Calculated properties

[rev-vdW-DF2] loss of the CH3C(CH2)(CH3)N ligand from Mo(CH3C(CH2)(CH3)N)* to the Mo(321) surface, leaving Mo* (remark: an earlier saddle may be higher): Mo-N distance in the transition state (breaking bond) = 2.56 Å, magnitude of the transition state's imaginary frequency (rigid slab) = 74 cm-1, net Bader charge on the adsorbate in the transition state = -1.16 e, zero-point correction to the forward barrier = 0.02 eV
[rev-vdW-DF2] the reaction Mo((CH3)3CN)(NH2)* → Mo((CH3)3CN)* + NH2* on Mo/N-terminated β-Mo2N(001): Mo-N distance in the transition state (breaking bond) = 2.99 Å, magnitude of the transition state's imaginary frequency (rigid slab) = 162 cm-1, net Bader charge on the adsorbate in the transition state = -0.80 e, zero-point correction to the forward barrier = -0.03 eV